When C2H18MgN2O12S2 in P-1, No. 2 is calculated with r2SCAN+rVV10, the m_e* at 15° from [101] is 0.65 m_e, the conduction-band effective mass 3° off the ac-plane normal is 0.85 m_e and the m_e* at 12° from [10−1] is 1.3 m_e.

When Bi4NbO8Br in Pbcn is calculated with r²SCAN, the conduction-band effective mass along a is 0.25 m_e and the electron effective mass along [010] is 0.25 m_e.

We ran r²SCAN on NiRhAs4 in P2_1/c, No. 14 and found that its formation energy is -0.3 eV/atom.

We ran r²SCAN on Pb4Sn2Ta2O13 in Imm2, No. 44 and found that its per-atom electron population of the occupied Sn(5p) states is 0.9, its tin 5p band centre (filled states only, valence band top at zero) is -3.94 eV, its per-atom electron population of the occupied Ta(5d) states is 2.3, its tantalum 5d band centre (filled states only, valence band top at zero) is -3.83 eV, its per-atom electron population of the occupied O(2p) states is 5.0 and its oxygen 2p band centre (filled states only, valence band top at zero) is -2.38 eV.